First-principles data

When Cl on O's site in amorphous InGaZnO4 of low density (4.75 g/cm³) (at an O site originally bonded to Ga at 1.83 Å, Zn at 2.00 Å, In at 2.06 Å) is calculated with HSE (remark: a learned potential made the glass; not checked against measurements; one site in one model), the V_O filling energy per ½Cl₂ (charge 0 vacant, +1 occupied, εF at the CBM, negative if energy is released) is -1.98 eV and the V_O filling energy per ½Cl₂ (charge +2 vacant, +1 occupied, εF at the CBM, negative if energy is released) is -2.79 eV.